hexagonal TaSi2 (P6222), platinum diffusion via vacancies, substitutional on the Ta site, paired with V_Ta
functional: DFT-r2SCAN
Q_B(Pt, TS) from Bader charge analysis: -1.22 e
transition-state platinum magnetic moment: 0.0 Bohr magnetons
transition-state relaxation volume: 3.6 Å^3
shortest Pt–Si separation in the transition-state geometry: 2.49 Å
shortest Pt–Ta separation in the transition-state geometry: 3.08 Å

Ru (P63/mmc), Pt on Ru's site at the I1 stacking fault on (0001)
functional: DFT-r2SCAN
Bader charge of Pt at the site nearest the fault plane: -0.57 e
nearest-neighbour distance of Pt at the site closest to the fault plane: 2.692 Å
net atomic charge of Pt from Bader analysis, far from the fault: -0.56 e
shortest bond length of Pt in the bulk-like region away from the fault: 2.668 Å
V_rel (far from the fault): 1.6 Å^3

clean (111) surface of platinum, surface Pt atom (bonded to 9 Pt, and to Cl of the adsorbate; level with the adsorbate-free surface's top heavy atom; one of 3 alike) beside reacted SiMe3Cl (split into C3H9Si (on Pt) and Cl (on Pt)), adsorption density 0.94 nm⁻²
functional: r²SCAN on r²SCAN+rVV10 geometries
remark: other products may be lower
Pt Bader charge (ground state): 0.04 e
atoms-in-molecules (AIM) charge on Pt with the core vacancy present and its charge counted: 0.09 e